Simulation summary

| Formula | Space group | System | Functional | ΔEf [eV] |
|---|---|---|---|---|
| W3MoS7Se | P3m1 | neutral S vacancy (site 7 of 7), 48-atom cell, from the pure elements | PBE+D3(BJ) | 3.37 |